DFT results

Task: estimate the r2SCAN+rVV10 result for GaN:Sc (33.3 cat%), layered hexagonal structure with the layers fixed flat (cell and ions relaxed to zero stress, single Ga32Sc16N48 SQS cell).
Answer: ECN of Ga 4.0, mean bond length of gallium atoms 1.999 angstrom, ECN of Sc 4.7, mean bond length of scandium atoms 2.124 angstrom, ECN of N 4.2 and mean bond length of nitrogen atoms 2.038 angstrom

Q: What does r2SCAN+rVV10 give for Pca2₁ Hf0.5Zr0.5O2 with 6.25% Ga on cation sites, compensated by vacancies on 1.56% of O sites (cell and ions relaxed to zero stress, single Hf15Zr15Ga2O63 SQS cell)?
A: The ECN of Ga is 4.9, the mean bond length of gallium atoms is 1.963 angstrom, the ECN of Hf is 6.7, the mean bond length of hafnium atoms is 2.128 angstrom, the ECN of Zr is 6.5 and the mean bond length of zirconium atoms is 2.136 angstrom.

Q: What does r2SCAN+rVV10 give for planar-constrained hexagonal h-GaN with 25% of the cations replaced by Zn and 12.5% by Nb (cell and ions relaxed to zero stress, single Ga30Zn12Nb6N48 SQS cell)?
A: The ECN of Ga is 3.8, the mean bond length of gallium atoms is 1.959 angstrom, the ECN of Nb is 3.9, the mean bond length of niobium atoms is 1.982 angstrom, the ECN of Zn is 3.5 and the mean bond length of zinc atoms is 2.008 angstrom.

Task: estimate the r2SCAN+rVV10 result for Ga0.75Sc0.25N:B (8.33 cat%), layered hexagonal structure with the layers fixed flat (cell and ions relaxed to zero stress, single Ga32Sc12B4N48 SQS cell).
Answer: ECN of Ga 3.6, mean bond length of gallium atoms 1.953 angstrom, ECN of B 2.7, mean bond length of boron atoms 1.474 angstrom, ECN of Sc 4.3 and mean bond length of scandium atoms 2.106 angstrom

Task: estimate the r2SCAN+rVV10 result for Gd-doped wurtzite GaN with Gd on 8.33% of cation sites ((0001) layer biaxially strained by +2%, one Ga44Gd4N48 quasirandom cell, no configurational averaging).
Answer: ECN of Ga 4.0, mean bond length of gallium atoms 1.971 angstrom, ECN of Gd 4.1, mean bond length of gadolinium atoms 2.254 angstrom, ECN of N 3.8 and mean bond length of nitrogen atoms 1.979 angstrom

Task: estimate the r2SCAN+rVV10 result for rock salt GaN with Ca on 4.17% of the cation sites and Ti on 4.17% of the cation sites (stress-free, one quasi-random Ga44Ca2Ti2N48 cell).
Answer: ECN of Ga 5.9, mean bond length of gallium atoms 2.109 angstrom, ECN of Ti 5.9, mean bond length of titanium atoms 2.095 angstrom, ECN of Ca 6.0 and mean bond length of calcium atoms 2.291 angstrom

Q: What does r2SCAN+rVV10 give for Gd-doped wurtzite GaN with Gd on 41.7% of cation sites (cell and ions relaxed to zero stress, single Ga28Gd20N48 SQS cell)?
A: The ECN of Ga is 3.9, the mean bond length of gallium atoms is 1.982 angstrom, the ECN of Gd is 4.0, the mean bond length of gadolinium atoms is 2.265 angstrom, the ECN of N is 3.5 and the mean bond length of nitrogen atoms is 2.050 angstrom.

Task: estimate the r2SCAN+rVV10 result for layered hexagonal (held flat) GaN with B on 16.7% of the cation sites (clamped to the wurtzite phase's (0001) plane at -2% biaxial strain, one quasi-random Ga40B8N48 cell).
Answer: ECN of Ga 3.2, mean bond length of gallium atoms 1.848 angstrom, ECN of B 3.0, mean bond length of boron atoms 1.469 angstrom, ECN of N 2.5 and mean bond length of nitrogen atoms 1.697 angstrom